r2SCAN + SOC predicts that Cs2BaCd2S4 in C2/m has a r²SCAN bandgap including SOC of 2.27 eV.
In the lab, HfTiO4 (orthorhombic, Pbcn) shows an optical gap of 3.42 eV (film, annealed, indirect allowed transition, XPS Hf:Ti 0.38:0.62, optical absorption). r2SCAN + SOC predicts that HfTiO4 in P1 has a r²SCAN bandgap including SOC of 3.39 eV.
r2SCAN + SOC gives Bi3 Ca6 P1 in #14 a r²SCAN bandgap including SOC of 0.80 eV.
r2SCAN + SOC gives Cd2 Cs3 K1 Pb2 in #6 a r²SCAN bandgap including SOC of 0.36 eV.
r2SCAN + SOC gives C14H12N2O4SZn in #2 a r²SCAN bandgap including SOC of 2.79 eV.
r2SCAN + SOC gives Cs1 P2 S3 Sc1 Se4 in #5 a r²SCAN bandgap including SOC of 1.79 eV.
r2SCAN + SOC predicts that Ga2 Ge1 S1 in #122 has a r²SCAN bandgap including SOC of 1.16 eV.
r2SCAN + SOC predicts that Al1 P1 Si1 in #160 has a r²SCAN bandgap including SOC of 1.36 eV.